Computed values

r²SCAN run on Ho5SiS5 [Cm, no. 8] finished: V/N = 23.3 A^3/atom
G₀W₀@r2SCAN, before the exciton run on Li2SeO4 [P21/c, no. 14] finished: calculated G₀W₀ quasiparticle gap (excitonic effects neglected) = 4.91 eV